DFT results

[GGA-PBEsol] TaMoTe2Se2, two-dimensional structure: work function = 5.01 eV
[GGA-PBE] CrB-type VB (space group Cmcm), (001) surface, 7.4 Å film: work function = 3.97 eV
[GGA-PBEsol] MnZn (space group Pm-3m), (110)-oriented surface, t_film = 4.2 Å: work function = 4.47 eV
[GGA-PBEsol] TiN, (110)-oriented surface, t_film = 7.4 Å: work function = 3.11 eV [experiment: TiN (Fm-3m): work function 3.74 eV]
[DFT-LDA] ordered Hf0.5Zr0.5N (space group P4/mmm), (110)-oriented surface, t_film = 9.0 Å: work function = 2.29 eV
[GGA-PBE] B2 MgAg (space group Pm-3m), (110)-oriented surface, t_film = 13.9 Å: work function = 4.08 eV
[GGA-PBE] CoAl2, (001)-oriented film, approx. thickness 8 Å, Ru instead of the outermost Al: work function = 4.42 eV
[GGA-PBEsol] ordered In0.5Al0.5N (space group R-3m), (10-10)-oriented surface, t_film = 5.4 Å (remark: doubtful): work function = 4.29 eV
[GGA-PBE] HfNiSi2 (space group Pmn21), (100)-oriented surface, t_film = 7.7 Å: work function = 4.12 eV
[WC] VCl3, two-dimensional structure: work function = 5.64 eV
[GGA-PBEsol] Nb4CoSi (space group P4/mcc), (101)-oriented surface, t_film = 7.7 Å: work function = 4.17 eV
[DFT-LDA] 3R-NbS2 (space group R3m), sheet, 1 layer: work function = 6.28 eV
[DFT-LDA] RuRhCoAl3 (space group Amm2), (010)-oriented surface, t_film = 6.2 Å: work function = 5.01 eV
[rev-vdW-DF2] HfSTe (space group P3m1), two-dimensional structure, 4-layer slab (remark: doubtful): work function = 4.72 eV
[DFT-LDA] Co3Se4 (space group C2/m), (001) surface, 15.8 Å film (remark: doubtful): work function = 5.23 eV
[vdW-DF-cx] B2 NiMn (space group Pm-3m), (110) surface, 8.3 Å film: work function = 4.39 eV